First-principles data

[r2SCAN+U+rVV10] RbCrCl3 (space group C2/c): mean-field critical temperature = 168 K, Curie-Weiss temperature θ_CW = -172 K
[r2SCAN shifted to the HSE06 gap] hexagonal gadolinium(III) chloride: photon energy at which the direct absorption coefficient reaches 1 μm⁻¹ = 5.33 eV, theoretical excess of the optical onset over the energy gap = 0.06 eV, photon energy at which the direct absorption coefficient reaches 10 μm⁻¹ = 5.50 eV, α at 589 nm (direct transitions only) = 0.00 per μm, maximum theoretical PV efficiency for a 0.5-micrometer-thick absorber (direct absorption only) = 0.0 %